First-principles data

At the r²SCAN+rVV10 level, the short-circuited Ru/wz-AlN/Ru heterostructure with all layers (0001)-oriented (8 cation planes thick, hcp Ru strained to fit the film, abrupt single-domain model, with 1/3 N removed for each outermost cation at its top interface, polarized away from the top interface, planes counted from the interface that the polarization points away from) (remark: not checked against measurements) shows an out-of-plane polar cation–anion displacement δ<sub>z</sub> in cation plane 8 of 0.64 Å.